Calculated properties

Q: What does optB88-vdW give for Ga2BP3 (space group Imm2) (remark: without LO-TO splitting)?
A: The top zone-centre optical mode is 665 cm⁻¹.